* CoPt2Cu intermetallic (P4/mmm): EAM (force field) (remark: without LO-TO splitting) highest zone-center phonon frequency 245 cm⁻¹
* cesium potassium bromide (CsK2Br3) (Immm): PET-OMat-S (machine-learned potential) bulk modulus 12 GPa
* TlAgGeF6 (F-43m), neutral Ag antisite on the Tl site, 36 atoms per supercell: HSE06@PBE calculated widest gap near the Fermi level 4.862 eV, calculated gap between filled and empty levels 4.862 eV
* Cd3Hg2S2Te3 (Cm): PET-OMat-S (machine-learned potential) (remark: without LO-TO splitting) highest zone-center phonon frequency 248 cm⁻¹
* NbRhPtZn (I-4m2): r2SCAN+SOC density of states within about 0.4 eV of the Fermi level 0.442 states/eV per atom
* scandium palladium silicide (ScPdSi) (P-6m2), (11-20) slab, 6.3 Å slab: HSE06 hybrid DFT (remark: doubtful: it includes the strain energy of another functional's geometry) surface energy 1.71 J/m²
* Ca8As4BrClI2 (P2/m): HSE06 hybrid DFT mean distance from Br to its 6 nearest neighbours 3.222 Å, mean distance from Cl to its 6 nearest neighbours 3.194 Å
* SC16 GaAs, Sc substitutional on Ga, 1 out of 16: r2SCAN meta-GGA substitution energy -1.26 eV
* palladium sulfide (Pd2S3) (Pmmn), two-dimensional (2D) nanosheet, layer count 1: HISS (remark: doubtful: this k-mesh is coarse for a metal) ionization potential 6.26 eV
* HfPtZn intermetallic (Cmcm): PET-MAD-S 1.6 (machine-learned potential) (remark: without LO-TO splitting) highest zone-center phonon frequency 230 cm⁻¹
* Ca4K4AsP3 (I4mm): HSE06 hybrid DFT energy of mixing from KCaAs and KCaP in the P4/nmm structure 0.789 meV/atom
* RuRh4Ni intermetallic (Pm): r2SCAN meta-GGA volume 13.3 Å³ per atom